DFT results

| Crystal | System | Theory | Shortest adsorbate-surface Rh-Rh bond length [Å] | Nearest-neighbour C_ads–Rh_surf distance [Å] | Nearest-neighbour O_ads–Rh_surf distance [Å] | Longest Rh-C bond length in the adsorbate [Å] | Longest C-O bond length in the adsorbate [Å] | Longest Rh-O bond length in the adsorbate [Å] |
|---|---|---|---|---|---|---|---|---|
| Rh(hfac)(CO)2 adsorbed on Rh(111) | hfac: hexafluoroacetylacetonate | rev-vdW-DF2 | 2.49 | 1.97 | 2.34 | 2.03 | 1.35 | 2.16 |